First-principles data

CsRb2KAu2Bi2 in Pm was studied in MACE-MPA-0+D3(BJ) (machine-learned potential), where its shear sound speed (polycrystalline) equals 1.022 km s⁻¹ and its Debye temperature from elastic constants equals 101.8 K. Lu6CoO12 in R-3 was studied in GGA-PBEsol, where its shear sound speed (polycrystalline) equals 2.641 km s⁻¹ and its Debye temperature from elastic constants equals 384.2 K. CsMg2Zn2As3 in Pmmm was studied in GGA-PBEsol, where its shear sound speed (polycrystalline) equals 2.188 km s⁻¹ and its Debye temperature from elastic constants equals 248.8 K. Within GGA-PBEsol, GaAl4Sb5 in I-4m2 is found to have a shear sound speed (polycrystalline) of 2.562 km s⁻¹ and a Debye temperature from elastic constants of 275.9 K. Within PET-MAD-S 1.6 (machine-learned potential), Hg4MgZnSe4Te2 in C222 is found to have a shear sound speed (polycrystalline) of 1.521 km s⁻¹ and a Debye temperature from elastic constants of 164.4 K. Within GGA-PBEsol, RbScGeBr5Cl in P1 is found to have a shear sound speed (polycrystalline) of 1.203 km s⁻¹ and a Debye temperature from elastic constants of 123.2 K. Within PET-OMAD-S (machine-learned potential), Pd10CdIn in C2/m is found to have a shear sound speed (polycrystalline) of 2.031 km s⁻¹ and a Debye temperature from elastic constants of 275.4 K. Y6SbAs3Se2 in C2 was studied in PET-OMat-S (machine-learned potential), where its shear sound speed (polycrystalline) equals 2.796 km s⁻¹ and its Debye temperature from elastic constants equals 314.2 K.